Computed values

[r2SCAN meta-GGA] Na2Au2TeSe (P4mm), at 1.5 GPa: frequency of the lowest Γ-point optical mode (negative values denote imaginary frequencies) = -75.31 1/cm